Relaxed structures from a DFT study of C on Si's site near the interface of nitrided SiO2 on the polar faces of 4H-SiC

They can include metastable forms and reference structures, such as a clean host or a free molecule. Learned potentials proposed many of the starting structures, and made any amorphous part.

A periodic cell (C167H6N26O124Si243, charge -1, net moment 1 μB), relaxed in HSE06:
566
Lattice="10.6704 11.089 0 -11.524 11.089 0 -0.4669 -0.38 26.8402" pbc="T T T"
C -3.532 11.789 0.559
C 7.566 11.788 0.562
C 3.29 7.287 0.701
C 0.205 7.942 0.688
C -9.491 13.148 0.735
C 1.607 13.151 0.731
C 2.863 18.381 0.709
C -0.22 19.033 0.697
C -0.965 2.938 0.823
C -4.761 6.516 0.769
C -1.391 14.028 0.82
C -5.186 17.605 0.764
C 1.217 5.057 0.885
N -2.723 8.786 0.909
N 8.377 8.786 0.913
N -5.69 9.566 0.896
N 5.409 9.565 0.893
N -0.55 10.969 0.918
N 10.548 10.969 0.925
N 4.584 12.467 0.948
C 0.791 16.149 0.887
N -1.849 5.822 1.03
N -8.645 10.248 0.969
N 2.454 10.249 0.963
N -6.515 12.465 0.952
N -4.426 14.696 0.996
N 6.671 14.697 0.997
N -7.327 15.371 0.999
N 3.77 15.375 0.999
N -2.273 16.912 1.031
Si -6.069 7.854 1.309
Si 5.028 7.853 1.302
Si 1.994 8.548 1.342
Si -1.05 9.286 1.311
Si -3.992 10.007 1.276
Si 7.106 10.007 1.278
Si -1.792 12.222 1.326
Si 9.306 12.222 1.331
Si -1.475 20.375 1.319
Si 0.768 3.331 1.446
Si 2.948 5.515 1.445
Si -3.051 7.076 1.421
Si -6.956 10.758 1.39
Si 4.142 10.758 1.384
Si -9.944 11.412 1.384
Si 1.154 11.413 1.376
Si -4.839 12.99 1.371
Si 6.259 12.991 1.371
Si -7.761 13.677 1.388
Si 3.337 13.679 1.385
Si 0.342 14.422 1.444
Si 2.522 16.607 1.447
Si -3.476 18.165 1.422
Si 1.567 19.639 1.353
Si -2.32 4.136 1.454
Si -0.16 6.248 1.482
Si -2.746 15.225 1.453
Si -5.679 15.866 1.457
Si 5.418 15.867 1.46
Si -0.585 17.338 1.488
C -6.103 7.774 3.219
C 4.995 7.773 3.212
C 1.994 8.496 3.236
C -0.97 9.238 3.219
C -3.967 10.03 3.2
C 7.132 10.03 3.202
C -1.839 12.223 3.226
C 9.259 12.222 3.232
C 1.567 19.586 3.248
C -1.396 20.327 3.228
C 0.749 3.333 3.31
C -2.264 4.088 3.317
C 2.884 5.564 3.309
C -0.119 6.287 3.33
C -3.119 7.057 3.293
C -6.954 10.734 3.272
C 4.145 10.734 3.265
C -9.943 11.468 3.27
C 1.153 11.469 3.261
C -4.812 12.945 3.259
C 6.287 12.946 3.258
C -7.809 13.68 3.279
C 3.289 13.682 3.275
C 0.322 14.424 3.307
C -2.691 15.178 3.316
C -5.666 15.918 3.319
C 5.431 15.919 3.321
C 2.458 16.656 3.312
C -0.545 17.378 3.336
C -3.545 18.146 3.295
Si 0.302 1.605 3.902
Si 2.456 3.83 3.929
Si -0.548 4.561 3.935
Si -3.539 5.33 3.937
Si 4.584 6.064 3.919
Si 1.592 6.787 3.917
Si -1.407 7.538 3.914
Si -4.398 8.299 3.875
Si 6.699 8.299 3.874
Si -7.387 9.006 3.883
Si 3.71 9.006 3.872
Si 0.723 9.738 3.878
Si -2.258 10.487 3.855
Si 8.84 10.487 3.862
Si -5.246 11.231 3.895
Si 5.853 11.23 3.891
Si -8.235 11.959 3.911
Si 2.862 11.96 3.901
Si -0.126 12.695 3.893
Si -3.116 13.443 3.902
Si 7.983 13.442 3.905
Si -6.096 14.18 3.914
Si 5.003 14.18 3.912
Si 2.029 14.92 3.926
Si -0.976 15.651 3.936
Si -3.967 16.419 3.937
Si 4.158 17.154 3.923
Si 1.165 17.877 3.925
Si -1.834 18.628 3.921
Si 0.297 20.828 3.891
C 0.303 1.608 5.79
C 2.449 3.836 5.808
C -0.547 4.569 5.809
C -3.538 5.326 5.813
C 4.581 6.066 5.802
C 1.588 6.791 5.801
C -1.409 7.538 5.795
C -4.401 8.285 5.78
C 6.695 8.285 5.779
C -7.385 9.005 5.787
C 3.712 9.005 5.774
C 0.728 9.737 5.769
C -2.261 10.482 5.756
C 8.839 10.481 5.764
C -5.247 11.229 5.792
C 5.853 11.229 5.787
C -8.232 11.964 5.802
C 2.866 11.965 5.788
C -0.127 12.699 5.779
C -3.113 13.443 5.79
C 7.988 13.441 5.794
C -6.091 14.185 5.8
C 5.01 14.185 5.796
C 2.023 14.926 5.805
C -0.975 15.661 5.81
C -3.967 16.417 5.813
C 4.155 17.155 5.807
C 1.162 17.882 5.811
C -1.836 18.628 5.804
C 0.302 20.826 5.786
Si 0.738 3.337 6.418
Si -2.262 4.086 6.414
Si 2.877 5.566 6.422
Si -0.127 6.304 6.412
Si -3.116 7.052 6.425
Si -6.1 7.786 6.43
Si 4.994 7.787 6.423
Si 2.009 8.514 6.418
Si -0.979 9.259 6.407
Si -3.966 10.001 6.412
Si 7.131 10.001 6.413
Si -6.953 10.731 6.425
Si 4.145 10.731 6.41
Si -9.94 11.46 6.41
Si 1.156 11.461 6.391
Si -1.835 12.201 6.393
Si 9.266 12.2 6.403
Si -4.816 12.951 6.425
Si 6.283 12.95 6.423
Si -7.795 13.692 6.423
Si 3.305 13.691 6.413
Si 0.31 14.426 6.41
Si -2.691 15.176 6.412
Si -5.672 15.916 6.431
Si 5.428 15.915 6.431
Si 2.451 16.653 6.426
Si -0.554 17.395 6.42
Si -3.546 18.142 6.427
Si 1.583 19.603 6.435
Si -1.404 20.348 6.421
C -1.404 1.106 8.279
C 0.739 3.34 8.296
C -2.267 4.092 8.283
C -5.246 4.825 8.317
C 2.878 5.568 8.297
C -0.132 6.31 8.282
C -3.112 7.048 8.313
C -6.1 7.781 8.32
C 4.991 7.782 8.311
C -9.088 8.513 8.331
C 2.006 8.514 8.306
C -0.977 9.264 8.291
C -3.967 9.998 8.302
C 7.13 9.998 8.303
C -6.953 10.73 8.32
C 4.145 10.731 8.299
C -9.936 11.456 8.288
C 1.159 11.457 8.262
C -1.836 12.198 8.264
C -4.818 12.956 8.311
C 6.283 12.954 8.308
C -7.789 13.698 8.298
C 3.312 13.696 8.284
C 0.309 14.43 8.285
C -2.698 15.183 8.281
C -5.678 15.916 8.317
C 2.454 16.653 8.302
C -0.559 17.4 8.293
C -3.544 18.138 8.317
C -1.402 20.352 8.313
Si -1.002 2.841 8.871
Si -3.962 3.596 8.941
Si 1.165 5.102 8.893
Si -1.825 5.809 8.937
Si 0.293 8.024 8.937
Si -2.679 8.777 8.938
Si 5.421 9.499 8.945
Si 2.435 10.239 8.932
Si -11.637 10.986 8.942
Si -0.543 10.988 8.915
Si -3.535 11.722 8.934
Si 7.563 11.721 8.937
Si -6.525 12.46 8.947
Si 4.573 12.457 8.935
Si -9.487 13.171 8.895
Si 1.611 13.17 8.872
Si -1.431 13.93 8.862
Si -4.394 14.687 8.941
Si 0.738 16.185 8.894
Si -2.257 16.898 8.937
Si -3.11 19.865 8.944
Si -4.818 6.55 8.954
Si 6.269 6.553 8.952
Si -7.804 7.28 8.966
Si 3.285 7.287 8.958
Si -5.669 9.498 8.957
Si -8.662 10.238 8.964
Si -7.382 15.424 8.958
Si 3.721 15.416 8.954
Si -0.132 19.112 8.959
C -1.009 2.839 10.717
C 1.165 5.116 10.749
C 1.622 13.157 10.72
C -1.44 13.929 10.706
C -3.954 3.601 10.831
C -1.82 5.805 10.833
C -4.809 6.549 10.849
C 6.267 6.556 10.845
C 0.278 8.019 10.829
C -2.672 8.787 10.824
C 5.415 9.488 10.841
C 2.432 10.234 10.821
C -11.628 10.994 10.845
C -0.538 11 10.802
C -3.534 11.729 10.827
C 7.565 11.726 10.83
C -6.531 12.463 10.839
C 4.568 12.456 10.825
C -9.476 13.161 10.752
C -4.389 14.695 10.831
C 0.739 16.194 10.754
C -2.255 16.895 10.836
C -3.107 19.872 10.834
C -7.81 7.269 10.87
C 3.27 7.285 10.861
C -5.67 9.489 10.856
C -8.666 10.231 10.873
C -7.384 15.432 10.865
C 3.724 15.414 10.859
C -0.144 19.106 10.865
Si 0.735 3.344 11.147
Si 0.31 14.414 11.136
Si -1.385 1.148 11.44
Si -2.227 4.071 11.443
Si -3.088 7.063 11.445
Si -1.81 12.234 11.424
Si -4.821 12.968 11.442
Si 6.273 12.965 11.437
Si -2.659 15.155 11.435
Si -3.54 18.143 11.439
Si -5.227 4.824 11.483
Si 2.834 5.564 11.502
Si -0.118 6.289 11.493
Si -6.1 7.754 11.503
Si 4.968 7.765 11.502
Si -9.106 8.495 11.492
Si 1.965 8.524 11.466
Si -0.957 9.291 11.454
Si -3.956 10.004 11.461
Si 7.118 10.003 11.451
Si -6.946 10.731 11.469
Si 4.135 10.727 11.45
Si -9.928 11.488 11.51
Si 1.164 11.47 11.455
Si -7.82 13.702 11.469
Si 3.271 13.68 11.454
Si -5.664 15.922 11.485
Si 2.421 16.625 11.495
Si -0.547 17.362 11.493
Si -1.403 20.371 11.479
C 0.735 3.344 12.869
C 0.317 14.369 12.859
C -1.367 1.177 13.337
C -3.046 7.101 13.306
C -3.922 10.011 13.347
C 7.105 10.014 13.333
C 4.134 10.712 13.335
C -1.792 12.264 13.319
C -4.835 12.981 13.308
C 6.255 12.976 13.302
C -2.622 15.139 13.348
C -3.542 18.158 13.302
C -2.19 4.058 13.358
C -5.187 4.832 13.393
C 2.797 5.567 13.438
C -0.127 6.265 13.437
C -6.111 7.724 13.423
C 4.909 7.75 13.42
C -9.122 8.481 13.374
C 1.814 8.657 13.351
C -0.779 9.376 13.364
C -6.937 10.717 13.357
C 1.128 11.32 13.409
C -7.838 13.725 13.375
C 3.23 13.659 13.359
C -5.627 15.937 13.396
C 2.398 16.577 13.428
C -0.555 17.323 13.442
C -1.41 20.401 13.387
C 0.723 9.794 13.491
C -9.922 11.511 13.495
Si 0.366 1.854 13.892
Si -2.693 2.365 13.924
Si 2.203 3.776 13.889
Si -0.37 4.403 13.905
Si -3.411 5.36 13.922
Si -7.4 8.984 13.93
Si 8.799 10.557 13.942
Si -5.23 11.251 13.947
Si 5.818 11.252 13.931
Si -0.055 12.852 13.87
Si -3.109 13.446 13.919
Si 1.783 14.795 13.878
Si -0.794 15.431 13.888
Si -3.862 16.425 13.919
Si -1.334 7.647 13.993
Si -4.364 8.275 13.974
Si 6.663 8.278 13.965
Si 3.589 9.029 13.95
Si -2.192 10.557 13.961
Si 2.86 11.908 13.99
Si -8.174 11.991 14.006
Si -6.1 14.229 13.99
Si 4.98 14.204 13.981
Si -1.853 18.669 13.955
Si -6.541 5.957 14.057
Si 4.529 5.986 14.06
Si 1.516 6.83 14.121
Si -10.373 9.744 14.067
Si 1.14 17.81 14.079
C 0.737 3.31 15.18
C 0.312 14.338 15.169
H 6.692 8.27 15.444
O -3.14 5.488 15.528
H -4.366 8.273 15.454
O -3.556 16.545 15.529
O -2.721 2.188 15.561
O -7.608 8.94 15.551
O 3.422 8.966 15.56
O 8.539 10.739 15.574
O -2.504 10.761 15.582
O 3.195 12.04 15.604
O -7.858 12.064 15.626
O -3.121 13.289 15.557
O 4.542 5.672 15.694
N -1.539 7.809 15.697
N -5.194 11.507 15.688
N 5.861 11.497 15.67
N -6.137 14.199 15.749
N 4.924 14.18 15.739
O 4.113 16.75 15.695
N -2.012 18.865 15.668
N 0.316 20.512 15.811
N 1.57 6.854 15.879
N 1.206 17.879 15.857
Si -3.567 11.848 16.189
Si 7.477 11.841 16.18
H 0.721 3.285 16.267
Si -8.962 8.43 16.279
N 0.76 9.546 16.263
Si 4.604 12.537 16.267
Si -6.44 12.56 16.286
H 0.297 14.305 16.257
Si -2.08 6.345 16.419
Si 2.063 8.533 16.384
Si -2.525 17.406 16.426
O -0.741 5.406 16.644
Si -6.51 15.588 16.729
Si 4.57 15.565 16.731
O -1.155 16.53 16.694
Si -1.036 19.862 16.694
Si -0.572 8.777 16.848
Si 0.586 6.238 17.183
Si 0.189 17.344 17.175
O -4.999 5.158 17.715
O -2.881 6.739 17.739
O -5.392 16.263 17.702
O -3.289 17.85 17.749
O -0.394 18.768 17.72
O -8.509 8.41 17.808
O 7.467 11.939 17.76
O -3.583 11.964 17.768
O -7.59 15.016 17.836
O 3.477 14.987 17.829
O -1.725 20.789 17.824
O -0.105 7.544 17.857
O 2.71 8.256 17.856
O -6.603 12.608 17.902
O 4.475 12.585 17.884
O -1.492 9.556 17.969
Si -4.22 6.328 18.511
Si -4.638 17.429 18.519
O 1.151 5.582 18.596
O 0.731 16.746 18.607
O -5.134 7.659 18.696
O 5.975 7.662 18.703
Si 3.545 13.631 18.73
Si -7.524 13.669 18.742
O 0.261 0.675 18.845
O -0.138 11.635 18.802
O 2.078 12.998 18.914
O -9.006 13.061 18.928
Si 10.009 10.478 19.218
Si 2.502 8.767 19.35
Si -8.627 8.855 19.337
O -5.021 10.328 19.308
O 6.011 10.315 19.319
O -9.053 10.412 19.343
Si -1.12 10.422 19.259
Si 7.176 11.443 19.258
Si -3.884 11.493 19.272
O 2.103 10.336 19.365
Si 1.306 11.731 19.518
Si -9.805 11.83 19.552
Si -5.546 8.838 19.724
Si 5.536 8.812 19.755
O 8.556 10.809 19.763
O -3.667 5.788 19.925
O -2.497 10.96 19.857
O -4.074 16.882 19.924
Si 0.672 6.339 19.991
O -7.142 8.808 19.957
Si 0.26 17.467 20.023
O -0.962 6.158 20.135
O 1.44 7.784 20.098
O 3.962 8.727 20.054
O -4.163 12.842 20.119
O 6.967 12.78 20.136
O -1.376 17.29 20.128
O 1.013 18.925 20.082
O 4.15 13.836 20.209
O -6.93 13.866 20.224
O -0.411 9.78 20.612
O -0.809 20.926 20.571
Si -2.304 5.481 20.741
O -2.198 3.851 20.845
Si -2.716 16.593 20.752
O -2.606 14.966 20.87
O 6.265 8.445 21.145
O -4.893 8.457 21.144
O 1.014 11.905 21.123
O -10.077 11.961 21.157
Si -3.211 2.682 21.326
Si -3.633 13.791 21.328
O 1.177 5.63 21.382
O 0.767 16.76 21.397
Si -6.41 13.694 21.738
Si 4.668 13.679 21.725
Si -10.881 10.706 21.827
Si 0.209 10.676 21.829
O -4.999 14.476 21.891
O 6.084 14.454 21.865
O -2.547 6.075 22.219
O -3.456 10.375 22.179
O 7.65 10.395 22.173
O -6.085 12.161 22.172
O 4.991 12.152 22.175
O -2.957 17.207 22.219
O -2.495 1.828 22.506
Si -4.482 9.187 22.505
Si 6.637 9.195 22.505
O -2.924 12.907 22.487
O 3.543 14.204 22.743
O -0.556 0.112 22.766
O -9.843 9.936 22.807
O 1.247 9.921 22.823
O -0.982 11.195 22.774
O -7.545 14.195 22.756
Si 1.283 5.763 22.977
Si -2.546 11.416 22.996
Si 8.552 11.426 23.008
Si 0.863 16.867 23
O -5.756 9.815 23.268
O 5.349 9.808 23.252
O -3.779 8.115 23.438
O 1.831 4.36 23.535
Si -3.372 6.569 23.489
O 2.33 6.9 23.451
O 7.348 8.144 23.459
Si -6.229 11.324 23.547
Si 4.864 11.311 23.548
O 1.401 15.455 23.536
Si -3.79 17.681 23.496
O 1.91 18.002 23.464
O -4.701 5.668 23.696
O -0.096 6.102 23.744
O -5.123 16.785 23.687
O -0.521 17.204 23.753
O -7.788 11.299 23.888
O 3.311 11.274 23.909
Si 3.181 3.658 24.034
Si 2.751 14.745 24.029
Si 2.03 10.347 24.175
Si -9.059 10.363 24.165
O -2.895 11.11 24.568
O 8.211 11.107 24.576
O -6.515 7.306 24.684
O 4.573 7.308 24.679
O 4.197 4.675 24.775
Si -5.812 5.851 24.84
Si 5.288 5.86 24.834
O -2.457 6.519 24.802
Si -8.108 7.521 24.799
Si 2.976 7.505 24.79
O 5.728 11.942 24.788
O -5.375 11.956 24.792
O 3.758 15.763 24.779
O -2.882 17.606 24.811
O 2.538 9.033 24.94
O -8.538 9.053 24.927
Si -0.97 6.042 25.101
O -10.003 11.227 25.142
O -8.877 13.63 25.078
O 2.217 13.623 25.065
Si -1.395 17.134 25.112
O -0.047 2.162 25.238
O 1.091 11.221 25.151
O -0.473 13.251 25.235
O -2.818 2.361 25.373
O -3.243 13.454 25.369
O -1.115 4.466 25.491
Si 7.186 11.948 25.523
Si -3.912 11.953 25.519
O -1.535 15.556 25.491
Si 1.432 1.657 25.698
Si 1.004 12.743 25.695
Si -1.358 2.909 25.846
Si -1.782 13.998 25.844
O 2.545 6.696 26.139
O -0.3 7.135 26.136
O 2.118 17.809 26.146
O -0.725 18.228 26.145
O -5.003 5.866 26.23
O -5.425 16.964 26.224
H 0.79 4.681 26.636
H 0.364 15.776 26.638
